First-principles data

transition-state theory on r2SCAN+rVV10 gives the reaction [C4H9S]* + Hf(OtBu)4 → OtBu* + [C4H9S]Hf(OtBu)3 (Hf(OtBu)4 = tetrakis(tert-butoxo)hafnium) at a full inhibitor layer of butanethiol (bound by BuSH → C4H9S* + ½ H2; 6.1 per nm²), less one molecule per cell, on clean W(110) (1.48 nm² surface unit cell, gas-phase pressure of 10 Pa) (remark: not checked against measurements; from a constrained structure, not a true saddle; the reference layer relaxed to a lower form; with estimated vibrations) a log10 of the first-order pre-exponential factor for reaction of the adsorbed species in s⁻¹ at 250 °C of 9.7 and a log10 of the surface reaction rate constant relative to the adsorbed state, k in s⁻¹, T = 250 °C of -72.4.